{"compound": "Pb2SnSe3", "space_group": "P-3m1", "system": "Bi substituting for Sn, 1 in 4", "method": "PBEsol", "remark": "doubtful: it includes the strain energy of another functional's geometry", "ΔE_sub [eV]": 0.53}
{"compound": "triclinic AlAs6In5", "space_group": "P1, no. 1", "system": "lead on the indium site (site 2 of 5), 1-in-10 replacement", "method": "PBE", "remark": "doubtful", "ΔE_sub [eV]": 1.04}
{"compound": "tetragonal CCr2NNb2", "space_group": "P4mm, no. 99", "system": "manganese on the chromium site (next to 1 N), 1-in-8 replacement", "method": "PET-OMat-S (machine-learned potential)", "ΔE_sub [eV]": 0.06}
{"compound": "L12 LaTl3", "space_group": "Pm-3m", "system": "Cd substituting for Tl, 1 in 24", "method": "r²SCAN", "ΔE_sub [eV]": 0.21}
{"compound": "PtBiTe", "space_group": "P213", "system": "Se substituting for Te, 1 in 8", "method": "LDA", "remark": "doubtful: it includes the strain energy of another functional's geometry", "ΔE_sub [eV]": 0.04}
{"compound": "hexagonal CaCuP", "space_group": "P63/mmc, no. 194", "system": "silicon on the phosphorus site, 1-in-8 replacement", "method": "LDA", "remark": "doubtful: it includes the strain energy of another functional's geometry", "ΔE_sub [eV]": 1.48}
{"compound": "CuAu-I ordered As2GaIn", "space_group": "P-4m2, no. 115", "system": "germanium on the arsenic site, 1-in-16 replacement", "method": "rSCAN", "remark": "doubtful: it includes the strain energy of another functional's geometry", "ΔE_sub [eV]": 1.37}
{"compound": "Si2GeC", "space_group": "P63mc", "system": "N substituting for C, 1 in 8", "method": "PBE", "ΔE_sub [eV]": 0.10}
{"compound": "2H-CaGe2", "system": "zinc on the germanium site (site 2 of 2), 1-in-16 replacement", "method": "PBE", "remark": "doubtful: it includes the strain energy of another functional's geometry", "ΔE_sub [eV]": 0.41}
{"compound": "rhombohedral C3Hf4N", "space_group": "R-3m, no. 166", "system": "sulfur on the carbon site (site 2 of 2), 1-in-12 replacement", "method": "PET-OMat-S (machine-learned potential)", "ΔE_sub [eV]": 0.05}
{"compound": "tetragonal NaSbZn", "space_group": "P4/nmm, no. 129", "system": "gallium on the zinc site, 1-in-8 replacement", "method": "PBEsol", "ΔE_sub [eV]": 0.16}
{"compound": "tetragonal CrN2Ti", "space_group": "P4/mmm, no. 123", "system": "iron on the chromium site, 1-in-8 replacement", "method": "PET-OMat-S (machine-learned potential)", "ΔE_sub [eV]": 0.91}
{"compound": "MoReS4", "space_group": "P-1", "system": "Se substituting for S (site 3 of 4), 1 in 16", "method": "LDA", "remark": "doubtful: it includes the strain energy of another functional's geometry", "ΔE_sub [eV]": 0.73}
{"compound": "trigonal AgCaGaSb2", "space_group": "P3m1, no. 156", "system": "indium on the calcium site, 1-in-6 replacement", "method": "PBEsol", "ΔE_sub [eV]": 2.07}
{"compound": "tetragonal Ge2PbSi", "space_group": "P-4m2, no. 115", "system": "antimony on the silicon site, 1-in-8 replacement", "method": "PBEsol", "ΔE_sub [eV]": 0.36}
{"compound": "trigonal Mo3N4V", "space_group": "P-3m1, no. 164", "system": "titanium on the vanadium site, 1-in-4 replacement", "method": "PW91", "remark": "doubtful: it includes the strain energy of another functional's geometry", "ΔE_sub [eV]": -1.04}